Calculated properties

Task: estimate the r2SCAN+rVV10 result for CaZnGa₂ (No. 63).
Answer: heat of formation -0.41 eV per atom

Task: estimate the SevenNet-0 (machine-learned potential) result for KLaHgBr₆ (No. 149) (under 1 GPa pressure) (remark: without LO-TO splitting).
Answer: highest phonon wavenumber at q = 0 (without LO–TO splitting) 148 1/cm

Q: What does DFT-HSE06 give for RuCuAl₆ (No. 225) (remark: without LO-TO splitting)?
A: The highest phonon wavenumber at q = 0 (without LO–TO splitting) is 375 1/cm.

Q: What does N12 give for MgZnSi₂SbP₃ (No. 1)?
A: The calculated band-gap energy is 1.07 eV.